Simulation summary

compound; symmetry; observed; method; result
monoclinic Pt₁₈Te₁₇; Cm, monoclinic; -; r2SCAN+rVV10; "ρ 11.52 g/cc; energy above the lowest-energy combination of other phases 47 meV per atom; E_coh per atom 4.67 eV atom⁻¹; DOS at EF 0.45 per eV per atom"
tetragonal LiAgAlBS₄; I4̄, tetragonal; -; r2SCAN; "ρ 3.20 g/cc; E_coh per atom 4.14 eV atom⁻¹"
monoclinic ordered HgAl₂Ge₀.₅Si₀.₅As₄; Pm, monoclinic; -; r2SCAN+rVV10; "ρ 5.35 g/cc; energy above the lowest-energy combination of other phases 37 meV per atom; E_coh per atom 3.41 eV atom⁻¹"
Ca12Be17O29; F-43m; -; r2SCAN; "ρ 2.57 g/cc; energy above the lowest-energy combination of other phases 481 meV per atom; E_coh per atom 5.55 eV atom⁻¹"
tetragonal BaMg₂Ga₂N₄; P4/m, tetragonal; -; r2SCAN; "ρ 5.26 g/cc; energy above the lowest-energy combination of other phases -23 meV per atom; E_coh per atom 4.16 eV atom⁻¹"
Ho4HgS2; Cmcm; -; r2SCAN; "ρ 9.14 g/cc; energy above the lowest-energy combination of other phases 1 meV per atom; DOS at EF 0.61 per eV per atom"
ZrSi2N4; P-3m1; -; r2SCAN; "ρ 4.28 g/cc; energy above the lowest-energy combination of other phases 256 meV per atom; E_coh per atom 6.08 eV atom⁻¹"
rhombohedral NaBi₄S₇; R3̄m, rhombohedral; -; r2SCAN+rVV10; "ρ 5.93 g/cc; energy above the lowest-energy combination of other phases 96 meV per atom; E_coh per atom 3.22 eV atom⁻¹; DOS at EF 0.45 per eV per atom"
orthorhombic NaSn₂I₃Br₂; Cmcm, orthorhombic; -; r2SCAN; "ρ 4.06 g/cc; energy above the lowest-energy combination of other phases 51 meV per atom; E_coh per atom 2.61 eV atom⁻¹"
tetragonal Ti₂GeO₆; P4₂/mnm, tetragonal; -; r2SCAN; "ρ 4.85 g/cc; energy above the lowest-energy combination of other phases 34 meV per atom; E_coh per atom 6.16 eV atom⁻¹"
rhombohedral BiAl(BO₃)₂; R3̄, rhombohedral; -; r2SCAN; "ρ 5.77 g/cc; energy above the lowest-energy combination of other phases 1 meV per atom; E_coh per atom 5.99 eV atom⁻¹"
triclinic GaVO₃; P1̄, triclinic; -; r2SCAN+U; "ρ 5.15 g/cc; energy above the lowest-energy combination of other phases 5 meV per atom"
CdBe4Te5; I-4m2; -; r2SCAN+rVV10; "ρ 5.31 g/cc; E_coh per atom 3.38 eV atom⁻¹"
tetragonal MgPdTeO₆; P4₂nm, tetragonal; -; r2SCAN; "ρ 6.06 g/cc; energy above the lowest-energy combination of other phases 12 meV per atom; E_coh per atom 4.12 eV atom⁻¹"
tetragonal KPb₇Mo₈O₃₂; I4̄, tetragonal; -; r2SCAN; "ρ 6.46 g/cc; energy above the lowest-energy combination of other phases 17 meV per atom; E_coh per atom 5.23 eV atom⁻¹; DOS at EF 0.18 per eV per atom"
Cs2Rb2Ge2Ta2Si2O15; C2; -; r2SCAN; "ρ 4.89 g/cc; E_coh per atom 5.69 eV atom⁻¹"
Ti5O9; Cm; Ti5O9 (triclinic, P-1): density 4.31 g/cm³ (X-ray density), cohesive energy 6.5731 eV per atom (0 K); r2SCAN; "ρ 4.04 g/cc; E_coh per atom 6.73 eV atom⁻¹; DOS at EF 0.23 per eV per atom"
hexagonal Ba₂NiIrO₆; P6̄m2, hexagonal; -; r2SCAN+U; "ρ 7.74 g/cc; energy above the lowest-energy combination of other phases 31 meV per atom; DOS at EF 0.15 per eV per atom"
orthorhombic TiCrIn₅; Cmmm, orthorhombic; -; revTPSS; "ρ 7.77 g/cc; DOS at EF 0.58 per eV per atom"
hexagonal MnV₂S₃; P6₃/mcm, hexagonal; -; r2SCAN; "ρ 4.32 g/cc; energy above the lowest-energy combination of other phases 21 meV per atom; E_coh per atom 4.79 eV atom⁻¹"
orthorhombic Ba₂LaYPd₄; Pmm2, orthorhombic; -; r2SCAN; "ρ 6.95 g/cc; energy above the lowest-energy combination of other phases 27 meV per atom; E_coh per atom 4.28 eV atom⁻¹; DOS at EF 0.60 per eV per atom"
AlCrMoO6; P42nm; -; r2SCAN+U; "ρ 5.02 g/cc; energy above the lowest-energy combination of other phases 33 meV per atom"
Al; P4132; Al (fcc, Fm-3m): density 2.7 g/cm³; PBEsol; "ρ 2.69 g/cc; energy above the lowest-energy combination of other phases 65 meV per atom; DOS at EF 0.40 per eV per atom"
orthorhombic Cs₂PbTe₂; Ibam, orthorhombic; -; r2SCAN; "ρ 4.69 g/cc; energy above the lowest-energy combination of other phases 5 meV per atom; E_coh per atom 2.72 eV atom⁻¹"